We ran r2SCAN ΔSCF on HSE06 geometries on an N atom (bonded to 3 Si at 1.69 to 1.85 Å; 3.3 Å from the defect's centre; 2.0 Å into the amorphous Si3N4 from the interface) at interstitial H (charge -1; 1.1 Å into the amorphous Si3N4 from the interface) in a stack of Si3N4/Si(001) interface (remark: atoms' shifts narrowly missed their lab check; one small model of the interface) and found that its ΔE_B(N 1s) referenced to the average line position inside the a-Si3N4 layer without the defect is -1.48 eV.
When the removal of one surface atom as AsF3(g) on initially clean GaAs(110) with 4.4 adsorbed HF molecules per nm² (in-plane supercell area: 1.35 nm2) is calculated with r2SCAN+rVV10 (remark: not checked against measurements; an upper bound), the energy cost of removal at the easiest site found, with any ligands abstracted from the surface is 5.14 eV.
When CpH adsorbed on Si-terminated NbSi2(10-12) is calculated with rev-vdW-DF2, the smallest bond length between C of the adsorbate and Nb of the surface is 2.56 angstrom, the smallest bond length between C of the adsorbate and Si of the surface is 1.93 angstrom and the longest C–C bond in the adsorbed species is 1.56 angstrom.
We ran PBEsol on HSE06 geometries on B_Si-H_i in alpha-quartz silica [P3221, No. 154] (charge -1, spin 1/2, about C1 symmetry, nucleus: O with 2 Si at 1.60 to 1.61 Å, 2.38 Å from the atom with the most spin) (remark: this charge is never the stable one) and found that its isotropic part of the ¹⁷O hyperfine tensor is -26.7 MHz, its anisotropic part b of the ¹⁷O hyperfine interaction (A∥ = a_iso + 2b) is -3.70 MHz, its ¹⁷O nuclear quadrupole coupling e²Qq/h is -5.30 MHz and its site spin magnetisation (Voronoi-cell integration) is 0.023 electrons.
When Sc on C's site in 3C-SiC [F-43m] is calculated with DFT-HSE06, the closest scandium–silicon distance, charge state +4 is 2.36 angstrom, the magnitude of the Sc displacement from its lattice site for defect charge +4 is 1.10 angstrom, the closest scandium–silicon distance, charge state +3 is 2.34 angstrom, the magnitude of the Sc displacement from its lattice site for defect charge +3 is 1.10 angstrom, the closest scandium–carbon distance, charge state +2 is 2.15 angstrom and the magnitude of the Sc displacement from its lattice site for defect charge +2 is 1.32 angstrom.
We ran r2SCAN+rVV10 on a freestanding (110)-oriented monoclinic ZrO2 (P21/c) thin film with a thickness of 8 cation layers (adsorbate density 3 HCl/39 Å² on each face) (remark: not checked against measurements; sensitive to the arrangement of H) and found that its magnitude of the vacuum-level step across the film is 0.00 eV and its change in ionization potential relative to the bare film (from the bulk VBM, averaged over both surfaces) is 2.76 eV.
When randomly distributed N interstitials in AlIr [Pm-3m, No. 221] (2.8 defects per 100 lattice sites, starting position selected by DFT screening) is calculated with r2SCAN on PBEsol geometries (remark: the interstitials may not be on their most stable site; many interstitials left their starting site), the N(E_F) is 0.16 states/(eV atom).
We ran r2SCAN+rVV10//rev-vdW-DF2 on the reaction Sc(Me-amd)Cp2(g) + 23/4 [AlH(CH3)2]2(g) → Al3Sc(s) + 12/5 AlCp(g) + 61/10 Al(CH3)3(g) + 2 HCN(g) + 59/10 H2(g) + 47/10 CH4(g) (Me-amd: N,N'-dimethylacetamidinate) (remark: this method missed its lab check, putting depositions too far uphill) and found that its ΔE_rxn (electronic) is 10.31 eV, its Gibbs reaction energy at 200 °C, all gases at 1 bar each is 0.40 eV, its Gibbs reaction energy at 300 °C, all gases at 1 bar each is -1.47 eV and its Gibbs reaction energy at 400 °C, all gases at 1 bar each is -3.34 eV.
We ran scalar-relativistic CCSD(T) on an isolated pair of neutral Na and As atoms (lowest electronic state found, relative to the separate atoms) (remark: not checked against measurements) and found that its interatomic potential energy U(r) at r = 0.5 Å is 734.5 eV, its interatomic potential energy U(r) at r = 0.6 Å is 433.8 eV, its interatomic potential energy U(r) at r = 0.7 Å is 259.2 eV, its interatomic potential energy U(r) at r = 0.8 Å is 153.7 eV, its interatomic potential energy U(r) at r = 0.9 Å is 93.14 eV and its interatomic potential energy U(r) at r = 1 Å is 58.47 eV.
We ran DFT-r2SCAN on an O atom (bonded to 2 In and 1 Ga at 1.88 to 2.13 Å) in amorphous 4:1:1 indium-gallium-zinc oxide (defect-free, melt-quenched sample 1) (remark: such values missed their lab check; a learned potential made the glass) and found that its ¹⁷O quadrupole coupling C_Q (eQV_zz/h) is 4.54 MHz and its quadrupolar asymmetry parameter η_Q is 0.18.
We ran DFT-r2SCAN on an In atom (bonded to 6 O; 3.74 Å from the defect) at interstitial H (charge -1; as H on metal; nearest metals Zn at 1.8 Å, In at 1.8 Å, In at 2.6 Å, In at 3.2 Å and Ga at 3.3 Å) in non-crystalline InGaZnO4 (remark: such values missed their lab check, which had only other elements; a learned potential made the glass; usually not the lowest form at this charge; includes a lasting rearrangement of the glass) and found that its ¹¹⁵In nuclear quadrupole coupling constant (C_Q) is -216 MHz and its quadrupolar asymmetry parameter η_Q is 0.28.
We ran optB88-vdW//rev-vdW-DF2 on SiI4/Mo5Si3(110) (Si-terminated) (remark: the same calculation in rev-vdW-DF2 missed its lab check) and found that its adsorption energy E_ads (negative = bound) is -2.67 eV and its energy of formation from HI(g), SiH4(g) and H2(g) is -5.41 eV.
We ran r2SCAN+rVV10 on the reaction MoCl5 → MoCl4* + Cl* at a full inhibitor layer of acetylacetone (enol) (bound by Hacac → C5H7O2* + H*; 2.6 per nm²), less one molecule per cell, on bare (001) face of TiSi2 in the C54 structure (Strukturbericht notation) (1.57 nm² periodic slab model) (remark: not checked against measurements; other bonds change too; the inhibitors move aside, over an unknown barrier; the slab has a lower form) and found that its ΔE_rxn (separated reactants → adsorbed products) is -6.01 eV.
We ran r2SCAN+rVV10//rev-vdW-DF2 on atomic B adsorbed on Mo(321) (remark: the same calculation in rev-vdW-DF2 missed its lab check) and found that its formation energy w.r.t. BH3(g) + H2(g) is -1.43 eV.
When a perovskite BaTiO3 supercell of 8 formula units with 1 Ti replaced by Ga and another 1 by Nb (zero-stress geometry with Cm symmetry, lowest-energy atomic arrangement found, axes chosen so that a_pc ≤ b_pc ≤ c_pc) is calculated with r2SCAN+rVV10 (remark: not checked against measurements; includes local shifts around the defects), the average a-axis polar displacement of titanium atoms is 0.067 angstrom, the b component of the average Ti polar displacement is 0.067 angstrom and the average polar shift of Ti in the c direction is 0.119 angstrom.
When a Si atom (bonded to 1 H at 1.50 Å, 1 N at 1.75 Å and 2 Si at 2.33 to 2.35 Å; bonded to the added H; 1.3 Å into the Si from the interface) at a regular Si-Si bond with added 2 H (charge 0; 1.3 Å into the Si from the interface) in a stack of N-incorporated SiO2 on Si(001) is calculated with PBEsol ΔSCF on HSE06 geometries (remark: atoms' shifts narrowly missed their lab check; one small model of the interface; the frozen core made Si's shifts 12% too large in test molecules), the Si 2p core-level shift (CLS) referenced to the same atom in the defect-free cell is -0.03 eV, the Si 2p core-level shift in the initial-state approximation, with respect to the same atom in the absence of the defect is -0.26 eV and the final-state contribution to the Si 2p core-level shift relative to the same atom without the defect is 0.23 eV.
We ran B2GP-PLYP-D3(BJ)//ωB97X-D3(BJ) on the gas-phase dissociation Y(OMe) → Y + OCH3 (remark: not checked against measurements; an atom's spin-orbit lowering may be too small) and found that its BDE at 0 K is 5.27 eV.
When an ordered monolayer of the thiol C8H18S (R-SH → RS* + H*, R = octyl, H* on a surface anion) on bare α-Al2O3(0001) is calculated with BEEF-vdW on rev-vdW-DF2 geometries (remark: this kind of calculation missed its lab check), the surface coverage that minimizes the energy per molecule (out of 2.56, 3.41 and 5.11) is 2.56 molecules/nm².
When the reaction H2O → OH* + H* (dissociative adsorption) on unpassivated W(110) surface (1.13 nm² simulation cell) is calculated with transition-state theory on RPBE//r2SCAN+rVV10 (remark: r2SCAN+rVV10 missed its lab check on barriers), the base-10 logarithm of the rate constant (s⁻¹) at 100 °C, with the adsorbed state as the initial state is 6.3, the base-10 logarithm of the rate constant (s⁻¹) at 200 °C, with the adsorbed state as the initial state is 7.5, the base-10 logarithm of the rate constant (s⁻¹) at 300 °C, with the adsorbed state as the initial state is 8.4 and the base-10 logarithm of the rate constant (s⁻¹) at 400 °C, with the adsorbed state as the initial state is 8.9.
We ran HSE06 ΔSCF on HSE06+D3(BJ) geometries on a Hf atom (bonded to 6 O at 2.05 to 2.23 Å; 2.4 Å from the defect's centre; 5.5 Å into the amorphous HfO2 from the interface) at an O vacancy (charge +2; 6.1 Å into the amorphous HfO2 from the interface) in a stack of a-HfO2/1L-MoS2 heterostructure (remark: atoms' shifts narrowly missed their lab check; one small model of the interface; includes a wider rearrangement of the stack; the frozen core made Hf's shifts 21% too large in test molecules) and found that its ΔE_B(Hf 4f) referenced to the average line position inside the a-HfO2 layer without the defect is 0.99 eV.
When the gas-phase reaction BMe2(OMe) → BMe(OMe) + Me is calculated with CCSD(T)//PBE0-D3(BJ) (remark: not checked against measurements), the BDE_298 is 425.3 kJ/mol.
We ran r2SCAN-D4//ωB97X-D3(BJ) on the gas-phase dissociative ionization e⁻ + Si(OH)2(OEt)2 → Si(OH)(OEt)2⁺ + OH + 2 e⁻ (remark: not checked against measurements) and found that its 0 K thermochemical threshold energy is 11.79 eV.
We ran transition-state theory on r2SCAN+rVV10 on the reaction P-O + HF → P-F + H-O of one molecule with one P-O bond in PSG with a cation fraction P/(P + Si) of 1/9 (model Si32P4O74) (single site picked for low TS energy, d(P–O) = 1.58 Å, attacked P coordination 4 O, leaving O coordination 1 P + 1 Si, ∠P–O–Si = 137°) (remark: not checked against measurements; the glass is a bond-switching model; other bonds change too; may be several orders of magnitude too high; the highest of 2 saddles; the H passes by way of another atom; a higher saddle may lie on the way; no tunnelling or back reaction) and found that its log10 of the rate constant in s⁻¹ from the pre-reaction complex at 25 °C is -11.0 and its log₁₀ k_eff (effective rate per bond in s⁻¹, equilibrium with 1 bar gas, 25 °C) is -11.0.
We ran PBEsol + spin-orbit coupling + Landauer transport on the Σ43 (335)[1-10] symmetric tilt grain boundary in bcc Ta (remark: the same calculation in r2SCAN missed its lab check; a lower structure may exist; may depend on the cell's size) and found that its specific resistance is 0.542 fΩ m², its mean electron reflection probability is 48.8 % and its area-normalised Landauer conductance, G/A is 0.9003 ×10¹⁵ S/m².
We ran ωB97X-D3(BJ) on gaseous Ru(C2H4)(CO)3⁻ (doublet, anion of: tricarbonyl(ethylene)ruthenium) and found that its q_Hirshfeld(Ru) is 0.18 e, its ethylene ligand charge (Hirshfeld) is -0.41 e, its lowest carbonyl ligand Hirshfeld charge q(CO) is -0.27 e, its highest Hirshfeld charge on any carbonyl ligand is -0.24 e, its integrated spin density on the Ru atom (Hirshfeld partitioning) is 0.59 and its Hirshfeld spin population on the ethylene ligand is 0.06.
When the reaction Si-H + HF → Si-F + H2 of one molecule with one Si-H bond in hydrogenated amorphous silicon carbide (SiC:H) with 42% H (modelled as Si40C44H60) (at one 1.49 Å bond picked as typical, with the attacked Si bonded to 2 H and 2 C, and the leaving H to 1 Si, in the product) is calculated with r2SCAN+rVV10 (remark: the glass is a bond-switching model), the Bader charge on Si at the site of attack is 2.87 e and the partial charge (Bader) on the molecule's F is -0.89 e.
We ran LAK with a full core hole on r2SCAN geometries on an O atom (neighbours Zn at 1.90 Å (which has 5 O), Zn at 1.91 Å (4 O), Zn at 1.97 Å (4 O), Zn at 2.02 Å (4 O)) in amorphous In-Ga-Zn oxide (In:Ga:Zn = 1:3:6) (defect-free, quenched sample 4, rearranged to a lower form, 1 eV broadening, energy scale calibrated to ZnO's measured peak) (remark: not checked against measurements; a learned potential made the glass) and found that its peak absorption cross section at the oxygen K edge (1st peak out of 4) is 0.97 Mb, its absolute height of the 2nd of 4 peaks in the oxygen K-edge absorption spectrum is 1.08 Mb, its absolute height of the 3rd of 4 oxygen K-edge absorption peaks is 0.70 Mb and its maximum cross-section of the 4th of 4 peaks in the O K-edge absorption spectrum is 0.48 Mb.
When AlH2(acac) adsorbed on the Ru(0001) surface (acac: acetylacetonate) is calculated with detailed balance with unit sticking on rev-vdW-DF2 (remark: this method missed its lab check on binding energies), the common logarithm of the desorption rate coefficient k_des in s⁻¹ at 200 °C is -18.0, the common logarithm of the desorption rate coefficient k_des in s⁻¹ at 300 °C is -11.7 and the common logarithm of the desorption rate coefficient k_des in s⁻¹ at 400 °C is -7.3.
We ran PBE0-D3(BJ)//ωB97X-D3(BJ) on the gas-phase dissociative ionization e⁻ + CuCl(SMe2) → CuCl + Me2S⁺ + 2 e⁻ (remark: not checked against measurements) and found that its 0 K thermochemical threshold energy is 10.25 eV.
We ran transition-state theory on ωB97M-V//r2SCAN+rVV10 on the reaction Ru(tmm)(CO)3 → RuC7H6O3* (in which the surface's Si-N bond parts; Ru(tmm)(CO)3 = tricarbonyl(trimethylenemethane)ruthenium) on a-Si3N4 (F: 4.3 nm⁻², NH: 4.3 nm⁻²) (surface cell area 1.16 nm², p = 10 Pa) (remark: r2SCAN+rVV10 missed its lab check on sticking probabilities; its edge-sharing tetrahedra may be unusually reactive; one patch of a glass that a learned potential made; the slab has a lower form; with estimated vibrations) and found that its lg(k/s⁻¹) for the reaction starting from the adsorbed state, 250 °C is -8.8.
When interstitial hydrogen in amorphous gallium zinc oxide (Ga:Zn = 1:2) is calculated with DFT-r2SCAN (remark: a learned potential made the glass; not checked against measurements; the RPA puts such levels lower in energy), the width (standard deviation) of the distribution of (+1/-1) transition levels over sites (charge -1 limited to the hydride form) is 0.16 eV.
When the loss of O⁻ from SbOCl2 on gas-phase electron attachment to leave neutral SbCl2 is calculated with PBE0-D3(BJ)//ωB97X-D3(BJ) (remark: not checked against measurements), the 0 K thermochemical threshold energy is 1.57 eV.